[GGA-PBE] HfSi3O8 (C2), on the lattice of GeSi3O8: mean NN distance = 1.654 Å, average of the 4 shortest interatomic distances from the Hf site = 1.955 Å
[GGA-PBEsol] Cs3ZnCl5 (I4/mcm), +3% uniaxial strain along [110], other dimensions held: mean NN distance = 2.787 Å, smallest first-neighbour distance of zinc = 2.256 Å, first-shell Zn bond distance (max.) = 2.260 Å
[GGA-PBE] Na2TaBiO6 (P4/mmm), +2% uniaxial strain along [100], other dimensions held: mean NN distance = 2.175 Å, smallest first-neighbour distance of bismuth = 2.040 Å, first-shell Bi bond distance (max.) = 2.136 Å
[GGA-PBEsol] alpha-stannous pyrophosphate, -1.5% biaxial strain in the (001) plane, other dimensions held: mean NN distance = 1.636 Å, smallest first-neighbour distance of oxygen = 1.519 Å, first-shell O bond distance (max.) = 1.589 Å
[GGA-PBEsol] NaMoO3 (R-3c), +1% biaxial strain in the (0001) plane, other dimensions held: mean NN distance = 2.095 Å, smallest first-neighbour distance of molybdenum = 1.938 Å, first-shell Mo bond distance (max.) = 1.938 Å
[GGA-PBE] scandium tantalate (ScTaO4) (P2_1), +1% uniaxial strain along [100], other dimensions held: mean NN distance = 2.031 Å, smallest first-neighbour distance of oxygen = 1.961 Å, first-shell O bond distance (max.) = 2.237 Å
[GGA-PBE] cubic barium titanate, +1.12% shear strain between [001] and [110]: mean NN distance = 2.172 Å, smallest first-neighbour distance of titanium = 2.008 Å, first-shell Ti bond distance (max.) = 2.008 Å
[GGA-PBEsol] CdSnS2 (P3m1), on the lattice of CdZnS2: mean NN distance = 2.393 Å, average of the 4 shortest interatomic distances from the Sn site = 2.540 Å
[GGA-PBEsol] K3TaNb2O9 (P4mm), +4.5% shear strain between [110] and [001] (remark: doubtful: the cells may differ in a second way, such as a distortion that only some of them made, so their differences needn't come from the stated change): mean NN distance = 2.082 Å, smallest first-neighbour distance of oxygen = 1.893 Å, first-shell O bond distance (max.) = 2.139 Å
[GGA-PBEsol] BaNi2AsSb (I4mm), +4.5% uniaxial strain along [001], other dimensions held: mean NN distance = 2.612 Å, smallest first-neighbour distance of nickel = 2.349 Å, first-shell Ni bond distance (max.) = 2.509 Å
[GGA-PBE] Al4SbAs3 (P-43m), +1.5% biaxial strain in the (001) plane, other dimensions held: mean NN distance = 2.548 Å, smallest first-neighbour distance of antimony = 2.653 Å, first-shell Sb bond distance (max.) = 2.653 Å
[r²SCAN] CsBiMo2O8 (P-3m1), on the lattice of CsInMo2O8: mean NN distance = 1.911 Å, average of the 6 shortest interatomic distances from the Bi site = 2.295 Å
[GGA-PBEsol] Ba2HfZrO6 (P4/mmm), -1.5% uniaxial strain along [110], other dimensions held: mean NN distance = 2.233 Å, smallest first-neighbour distance of barium = 2.900 Å, first-shell Ba bond distance (max.) = 2.944 Å
[GGA-PBE] WMo3N2 (Imm2), +1.6% biaxial strain in the (100) plane, other dimensions held: mean NN distance = 2.136 Å, smallest first-neighbour distance of nitrogen = 2.125 Å, first-shell N bond distance (max.) = 2.164 Å
[GGA-PBEsol] Sn3Ge3N8 (R3), -2.4% biaxial strain in the (0001) plane, other dimensions held: mean NN distance = 1.886 Å, smallest first-neighbour distance of tin = 1.983 Å, first-shell Sn bond distance (max.) = 2.029 Å
[GGA-PBEsol] HfAl (P-6m2), +2% uniaxial strain along [1-100], other dimensions held: mean NN distance = 2.982 Å, smallest first-neighbour distance of hafnium = 2.982 Å, first-shell Hf bond distance (max.) = 3.070 Å